crystal  space group  case  functional  result
Hf4O  C2/c, #15  Ta_{Hf} (14-fold site), 1 in 24  HSE  substitution energy E_sub 0.81 eV
ordered Cs2.5K0.5Bi  P-6m2  Rb atom occupying a K lattice site, 1/4 substitution  r²SCAN  calculated ε(lowest unoccupied) − ε(highest occupied) 0.121 eV
ScRh6Ga5  C2/m, #12  Ge_{Ga} (site 3 of 3), 1 in 15  GGA-PBEsol  substitution energy E_sub 0.77 eV
ζ′-Au5Sn  -  -  HSE  N(E) within ~0.4 eV of E_F 0.240 states/eV per atom